formula & space group & functional & density [g/cm3] & energy above the lowest-energy combination of other phases [meV/atom] & cohesive energy E$_{c}$ [eV/atom] \\
\hline
Al$_{11}$GaSr$_{8}$O$_{24}$Se$_{2}$ & P$\bar{4}$ & DFT (r2SCAN) & 3.28 & 6 & 5.99 \\